amorphous InGaZnO4, In atom (with a share of the trapped electrons; neighbours O at 2.18, 2.24 and 2.40 Å; nearest metal Ga at 2.77 Å; 2.56 Å from the defect) at an O vacancy holding one H (charge -1; as H on metal; the missing O was bonded to 1 In, 1 Ga and 1 Zn; nearest metals Ga at 1.8 Å, Zn at 2.1 Å, In at 2.6 Å, Zn at 2.7 Å and Zn at 3.3 Å) by HSE06 ΔSCF on r2SCAN geometries (remark: not checked against measurements; a learned potential made the glass; it may ionize in a larger cell; metals trap two of the electrons, and in HSE06 such forms are almost never as stable as charge +1; includes a lasting rearrangement of the glass; without the cell's charged background, about 0.2 eV higher per unit of positive charge) => In 3d chemical shift in binding energy, referenced to the average of all In sites in the defect-free film -0.32 eV